Calculated properties

formula, case, method, remark, ⁶⁷Zn NMR quadrupolar coupling parameter C_Q [MHz], EFG tensor asymmetry
low-density amorphous InGaZnO4 (5.53 g/cm³), "Zn atom (bonded to 4 O; 2.50 Å from the defect) at an O vacancy (charge 0; the missing O was bonded to 1 Ga and 2 Zn; nearest metals Zn at 1.7 Å, Ga at 1.9 Å, Zn at 2.5 Å, Zn at 3.3 Å and Ga at 3.8 Å)", r²SCAN, such values missed their lab check; a learned potential made the glass; it may ionize in a larger cell, -31.2, 0.43